- CoSi (P2_13), random distribution of interstitial nitrogen, 12.0 for every 100 atomic sites of the perfect crystal: DFT (PBEsol) (remark: run without spin, though such a defect may be magnetic; not fully relaxed) density of states at the Fermi level 0.40 states/(eV atom)
- CoSi2 (Fm-3m), free-standing 1.23 nm thick (111) film, 12 atomic layers, both faces Si-terminated and cut 0.77 Å above the next Co layer, with 8.2 Cl atoms/nm² adsorbed in an ordered layer on the top face: RPBE on rescaled r2SCAN geometries density of states at the Fermi energy per conductor atom 0.428 states/(eV atom)
- NiAl (Pm-3m), random vacancies on the Ni sublattice, Ni-site fraction 6%, overall site fraction 2.8/100: LDA on PBEsol geometries density of states at the Fermi level 0.39 states/(eV atom)
- IrAl (Pm-3m), randomly placed Cu atoms on Al sites, 6.1 per 100 lattice sites, or 12% of the Al sites: DFT (PBEsol) density of states at the Fermi level 0.17 states/(eV atom)
- TiAl (P4/mmm), freestanding 0.47-nm-diameter nanowire oriented along the [110] direction, indices of the four-atom cell, 3 atoms per repeat, as Al2Ti: RPBE on rescaled r2SCAN geometries (remark: the relaxation wasn't fully converged) density of states at the Fermi level 1.17 states/(eV atom)
- TaC (Fm-3m), Cl randomly substituted for C, C-site fraction 24%, overall site fraction 12.0/100: LDA on PBEsol geometries (remark: the lattice partly rebuilt itself on relaxing; a cell changed shape, which a film might not allow; not fully relaxed) density of states at the Fermi level 0.37 states/(eV atom)
- Pd2Si (P-62m), freestanding 0.96-nm-diameter nanowire oriented along the [0001] direction, Pd12Si6 per period, 18 atoms in total: PBEsol on rescaled r2SCAN geometries density of states at the Fermi level 0.367 states/(eV atom)
- TaN (Fm-3m), random vacancies on the N sublattice, N-site fraction 12%, overall site fraction 5.8/100: DFT (PBEsol) (remark: the perfect host distorts too) density of states at the Fermi level 0.33 states/(eV atom)
- Al8Mo3 (C2/m), atomic site-swapping disorder, LRO parameter 0.01, ordered = 1, random = 0: DFT (PBEsol) (remark: a cell changed shape, which a film might not allow) density of states at the Fermi level 0.53 states/(eV atom), per-atom energy increase over the pristine crystal 0.239 eV/atom
- Cr3Si (Pm-3n), atomic site-swapping disorder, LRO parameter 0.75, ordered = 1, random = 0: LDA on PBEsol geometries density of states at the Fermi level 0.80 states/(eV atom), per-atom energy increase over the pristine crystal 0.131 eV/atom
- Au (Fm-3m), freestanding (111) thin film (t = 2.38 nm), 10-atomic-layer-thick film: RPBE on rescaled r2SCAN geometries density of states at the Fermi level 0.302 states/(eV atom)
- Ru2Si (Pnma), randomly placed Si vacancies, 6.2 per 100 lattice sites, or 19% of the Si sites: DFT (PBEsol) (remark: many defects may have changed form on relaxing; a cell changed shape, which a film might not allow; not fully relaxed) density of states at the Fermi level 0.89 states/(eV atom)
- MoP (P-6m2), free-standing 1.12 nm thick (10-10) film, 8 atomic layers, unlike faces with the top one P-terminated, with 9.7 H atoms/nm² adsorbed in an ordered layer on the top face: DFT (r2SCAN) density of states at the Fermi energy per conductor atom 0.526 states/(eV atom)
- Ta (Im-3m), freestanding 0.83-nm-diameter nanowire oriented along the [110] direction, 14 atoms per unit cell: PBEsol + non-self-consistent spin-orbit coupling on rescaled r2SCAN geometries (remark: functionals differ widely on its moments) density of states at the Fermi level 1.31 states/(eV atom)
- Mo3Al (Pm-3n), random vacancies on the Al sublattice, Al-site fraction 12%, overall site fraction 3.1/100: DFT (PBEsol) density of states at the Fermi level 0.30 states/(eV atom)
- CuAl2 (I4/mcm), free-standing 0.8 nm diameter [100] nanowire, 21 atoms per repeat, as Al14Cu7: PBEsol on rescaled r2SCAN geometries density of states at the Fermi level 0.350 states/(eV atom)
- RuAl (Pm-3m), freestanding (111) thin film (t = 1.12 nm), 13 atomic planes, Al termination on each side, ordered H adsorption on the top surface at 6.5 atoms nm⁻²: PBEsol on rescaled r2SCAN geometries density of states at the Fermi energy per conductor atom 0.975 states/(eV atom)
- NiSi (Pnma), atomic site-swapping disorder, LRO parameter 0.75, ordered = 1, random = 0: LDA on PBEsol geometries (remark: the lattice partly rebuilt itself on relaxing; a cell changed shape, which a film might not allow; not fully relaxed) density of states at the Fermi level 0.35 states/(eV atom), per-atom energy increase over the pristine crystal 0.169 eV/atom
- Ni5Al3 (Cmmm), Al randomly substituted for Ni, Ni-site fraction 10%, overall site fraction 6.2/100: DFT (PBEsol) density of states at the Fermi level 0.53 states/(eV atom)
- TiSi (Pnma), Si randomly substituted for Ti, Ti-site fraction 24%, overall site fraction 12.0/100: r2SCAN on PBEsol geometries (remark: the lattice partly rebuilt itself on relaxing) density of states at the Fermi level 0.47 states/(eV atom)
- Ir (Fm-3m), freestanding (100) thin film (t = 0.77 nm), slab of 4 atomic layers, ordered F adlayer (6.7 atoms/nm²) on the top surface: PBEsol on rescaled r2SCAN geometries density of states at the Fermi energy per conductor atom 1.34 states/(eV atom)
- Os (P63/mmc), free-standing 0.86 nm thick (0001) film, 4 atomic layers: DFT (r2SCAN) density of states at the Fermi level 0.716 states/(eV atom)
- Ti (P6_3/mmc), Al randomly substituted for Ti, 3.1 for every 100 atomic sites of the perfect crystal: r2SCAN on PBEsol geometries density of states at the Fermi level 0.79 states/(eV atom)
- IrSi (Pnma), random vacancies on the Ir sublattice, Ir-site fraction 6%, overall site fraction 3.0/100: DFT (PBEsol) density of states at the Fermi level 0.33 states/(eV atom)
- NbAs (I4_1md), freestanding (100) thin film (t = 0.52 nm), 3-atomic-layer-thick film: PBEsol on rescaled r2SCAN geometries density of states at the Fermi level 0.945 states/(eV atom)
- Pt (Fm-3m), freestanding (111) thin film (t = 2.94 nm), 13-atomic-layer-thick film: DFT (PBEsol) density of states at the Fermi level 2.13 states/(eV atom)
- Al3Sc (Pm-3m), freestanding (100) thin film (t = 0.61 nm), 3 atomic planes, Al termination on each side, ordered O adsorption on the top surface at 6 atoms nm⁻²: RPBE on rescaled r2SCAN geometries density of states at the Fermi energy per conductor atom 0.482 states/(eV atom)
- TiN (Fm-3m), free-standing 0.49 nm diameter [110] nanowire, 6 atoms per repeat, as Ti3N3: DFT (r2SCAN) (remark: magnetic here, unlike the bulk, perhaps spuriously) density of states at the Fermi level 0.528 states/(eV atom)
- Mo2N (I4_1/amd), freestanding (101) thin film (t = 0.37 nm), 6-layer slab, Mo-terminated on both sides, surface layer 0.94 Å above the next Mo/N layer before relaxation: PBEsol on rescaled r2SCAN geometries density of states at the Fermi level 1.29 states/(eV atom)
- WSi2 (I4/mmm), W randomly substituted for Si, Si-site fraction 18%, overall site fraction 12.2/100: DFT (PBEsol) (remark: a cell changed shape, which a film might not allow) density of states at the Fermi level 0.34 states/(eV atom)
- non-crystalline Al2Ti, liquid-quenched: r2SCAN on PBEsol geometries (remark: a learned potential made the glass) N(EF) 0.61 states/(eV atom), energy above the Cmmm crystal 0.253 eV/atom
- Rh (Fm-3m), freestanding (111) thin film (t = 1.1 nm), slab of 5 atomic layers, ordered Cl adlayer (8 atoms/nm²) on the top surface: DFT (r2SCAN) density of states at the Fermi energy per conductor atom 1.45 states/(eV atom)